[HSE06 on r2SCAN geometries] gallium monoarsenide in F-43m, O_As at the As core of the Lomer edge dislocation, Burgers vector 1/2⟨110⟩, line along ⟨110⟩, glide plane (001), core structure: 5/7 ring, one defect per 16.0 Å of line (remark: the same calculation in r2SCAN missed its lab check in Si; includes the potential of a charged line, which depends on the cell; the crystal between the cell's cores is strongly sheared): segregation energy to the dislocation with E_F at VBM + 0.28 eV, sign chosen so that positive means attraction = 1.42 eV, segregation energy to the dislocation with E_F at VBM + 0.69 eV, sign chosen so that positive means attraction = 1.48 eV
[HSE06 on r2SCAN geometries] germanium in Fd-3m, Fe substituting for Ge at the Lomer dislocation, Burgers vector 1/2⟨110⟩, line along ⟨110⟩, glide plane (001), core structure: 5/7 ring, one defect per 16.1 Å of line (remark: the same calculation in r2SCAN missed its lab check in Si; may be much too strong, as the cell's other dislocations add to the shear; an electronic state is unsure; the crystal between the cell's cores is strongly sheared): segregation energy to the dislocation with E_F at VBM + 0.05 eV, sign chosen so that positive means attraction = 0.87 eV, segregation energy to the dislocation with E_F at VBM + 0.14 eV, sign chosen so that positive means attraction = 0.96 eV
[dielectric-dependent r2SCAN hybrid on r2SCAN geometries] InP in F-43m, Fe on In's site at the P core of the 30° Shockley partial, Burgers vector 1/6⟨112⟩, line along ⟨110⟩, glide plane (111), core structure: glide set, with its core atoms paired along the line, one defect per 16.7 Å of line (remark: the same calculation in r2SCAN missed its lab check in Si; includes the potential of a charged line, which depends on the cell): defect–dislocation interaction energy at defect charge q = -1, with attraction counted as positive = 0.35 eV
[dielectric-dependent r2SCAN hybrid on r2SCAN geometries] gallium(III) antimonide in F-43m, O interstitial at the Ga-core 90° Shockley partial dislocation, Burgers vector 1/6⟨112⟩, line along ⟨110⟩, glide plane (111), core structure: glide set, with the double-period reconstruction, one defect per 17.3 Å of line (remark: the same calculation in r2SCAN missed its lab check in Si; an electronic state is unsure): defect–dislocation interaction energy at defect charge q = 0, with attraction counted as positive = 1.09 eV
[DFT-r2SCAN] elemental silicon in Fd-3m, Cl_i at the undissociated 60° dislocation core, Burgers vector 1/2⟨110⟩, line along ⟨110⟩, glide plane (111), core structure: glide set, with a 5/7 ring and its core atoms paired along the line, one defect per 15.4 Å of line (remark: this method missed its lab check): segregation energy to the dislocation with E_F at VBM + 0.21 eV, sign chosen so that positive means attraction = 2.47 eV, segregation energy to the dislocation with E_F at VBM + 0.34 eV, sign chosen so that positive means attraction = 2.47 eV
[dielectric-dependent r2SCAN hybrid on r2SCAN geometries] GaN in P63mc, interstitial Na at the perfect basal screw dislocation, Burgers vector 1/3⟨11-20⟩, line along ⟨11-20⟩, core structure: shuffle set, in the middle of a six-membered ring, one defect per 12.7 Å of line (remark: the same calculation in r2SCAN missed its lab check in Si; the core shifts or is rebuilt, so it depends on the defects' spacing): defect–dislocation interaction energy at defect charge q = +1, with attraction counted as positive = 0.74 eV
[DFT-r2SCAN] carborundum in P63mc, Mg substituting for Si at the C-core basal-plane 90° Shockley partial, 4H polytype, Burgers vector 1/3⟨1-100⟩, line along ⟨11-20⟩, glide plane (0001), core structure: glide set, with the double-period reconstruction, one defect per 12.3 Å of line (remark: this method missed its lab check in Si): binding energy to the dislocation (positive = attractive) for a mid-gap Fermi level, charge state -1 at the core and -2 in the bulk = 0.92 eV, defect–dislocation interaction energy at defect charge q = 0, with attraction counted as positive = 1.82 eV, defect–dislocation interaction energy at defect charge q = -1, with attraction counted as positive = 1.34 eV, defect–dislocation interaction energy at defect charge q = -2, with attraction counted as positive = 0.99 eV
[RPBE on PBEsol geometries] Ta in Im-3m, V on Ta's site at the ⟨100⟩ edge dislocation, Burgers vector ⟨100⟩, line along ⟨011⟩, glide plane (011), one defect per 9.3 Å of line (remark: the same calculation in r2SCAN missed its lab check): defect–dislocation interaction energy, with attraction counted as positive = 0.92 eV
[dielectric-dependent r2SCAN hybrid on r2SCAN geometries] zinc monoxide in P63mc, Na_Zn at a perfect a-type screw dislocation in the basal plane, Burgers vector 1/3⟨11-20⟩, line along ⟨11-20⟩, core structure: shuffle set, in the middle of a six-membered ring, one defect per 12.9 Å of line (remark: the same calculation in r2SCAN missed its lab check in Si): defect–dislocation interaction energy at defect charge q = -1, with attraction counted as positive = 0.64 eV
[DFT-r2SCAN] aluminium nitride in P63mc, Al-site Na at an a+c mixed threading dislocation (TMD), b = 1/3⟨11-23⟩, line direction [0001], slip plane (1-100), lowest-energy core found, one defect every 10.0 Å along the line (remark: this method missed its lab check in Si; may not be converged with the cell's size): segregation energy to the dislocation with E_F at VBM + 0.9 eV, sign chosen so that positive means attraction = 4.42 eV, segregation energy to the dislocation with E_F at VBM + 3.58 eV, sign chosen so that positive means attraction = 2.85 eV